Computed values

Within GGA-PBEsol, MgBeCd2Te4 [#156] (lattice parameters set to MgBeZn2Te4 values) is found to have a hole effective mass (harmonic mean over directions) of 0.332 m₀.

Within r2SCAN+rVV10, diindium trioxide [#36] ((001) biaxial strain, ε∥ = +3%, ε⊥ = 0) (remark: doubtful) is found to have a hole effective mass (harmonic mean over directions) of 2.393 m₀.

Within LDA, CaAgTeBr [#166] (lattice parameters set to CaAgTeI values) is found to have a hole effective mass (harmonic mean over directions) of 0.521 m₀.

Within vdW-DF-C09, C3IN [#11] (remark: doubtful: it relaxed to a cell whose proportions differ from the given one's by over 8%) is found to have a hole effective mass (harmonic mean over directions) of 1.668 m₀.

Within GLLB-SC, BeCdHgS3 [#8] is found to have a hole effective mass (harmonic mean over directions) of 0.454 m₀.

MgZnO2 [#12] (pressure: 16 GPa) was studied in r²SCAN, where its hole effective mass (harmonic mean over directions) equals 1.046 m₀.

Within GGA-PBEsol, wurtzite gallium monophosphide is found to have a hole effective mass (harmonic mean over directions) of 0.259 m₀. In experiments on GaP (zincblende, F-43m), the hole mass is 0.5 m_e (300 K).

Zn3AsCl3 [#6] was studied in optB88-vdW, where its hole effective mass (harmonic mean over directions) equals 0.285 m₀.

Cu2CdSiS2Se2 [#5] (+1.5% shear, axes [100] and [010]) was studied in r2SCAN+D4+SOC, where its hole effective mass (harmonic mean over directions) equals 0.428 m₀, its elastic strain energy equals 0.573 meV atom⁻¹ and its τ equals 0.601 GPa.

Cs2LiYI6 [#225] (+1% uniaxial deformation along [110]) was studied in HSE (remark: doubtful), where its hole effective mass (harmonic mean over directions) equals 0.909 m₀.

Within GGA-PBEsol, lanthanum lutetium oxide [#156] (under biaxial strain of +0.8% in the (11-20) plane) (remark: doubtful) is found to have a hole effective mass (harmonic mean over directions) of 1.148 m₀.

Within rev-vdW-DF2, orthophosphoric acid [#8] (pressure: 2 GPa) (remark: doubtful) is found to have a hole effective mass (harmonic mean over directions) of 2.775 m₀.

Within rev-vdW-DF2, AlBN2 [Aem2] is found to have a hole effective mass (harmonic mean over directions) of 1.000 m₀.

zinc telluride [#181] (under biaxial strain of -2.4% in the (11-20) plane) was studied in r²SCAN, where its hole effective mass (harmonic mean over directions) equals 0.189 m₀, its elastic strain energy equals 10.88 meV atom⁻¹ and its average in-plane stress (tensile positive) equals -2.742 GPa. When unstrained ZnTe (F-43m) is measured, the hole mass is 0.68 m_e.

A sheet of BiOI (+1.5% biaxial strain in its plane) was studied in rSCAN, where its hole effective mass (harmonic mean over directions) equals 0.523 m₀, its elastic strain energy equals 4.298 meV atom⁻¹ and its average in-plane stress σ2D (+ tensile, − compressive) equals 1.753 N/m.

Cs3AlF6 [I4/m] was studied in GGA-PBEsol (remark: doubtful), where its hole effective mass (harmonic mean over directions) equals 6.045 m₀.